DFT results

| formula | space group | system | theory | remark | lattice strain perpendicular to the (0001) planes [%] |
|---|---|---|---|---|---|
| Sn6Mn6Mg | P6/mmm, #191 | +1% (0001) biaxial strain | PBEsol | - | -0.493 |
| In2Ga2Se3Te | P3m1 | -1.6% biaxial strain in the (0001) plane | r²SCAN+D3(BJ) | - | 0.885 |
| Sn2CuAu | R-3, #148 | -1% (0001) biaxial strain | LDA | - | 0.889 |
| ZnHgSe2 | R3m, #160 | -2% (0001) biaxial strain | PBEsol | - | 1.624 |
| Sn3ZrS4Se4 | P3m1, #156 | +1.2% (0001) biaxial strain | PBE+D3(BJ) | - | -0.880 |
| AlIn3As4 | R3m, #160 | +0.75% (0001) biaxial strain | PBE | - | -0.402 |
| CrNbS4 | P-6m2 | -1.2% biaxial strain in the (0001) plane | rVV10 | doubtful | 0.473 |
| Li3N | P6/mmm | +1% biaxial strain in the (0001) plane | PBEsol | - | -0.095 |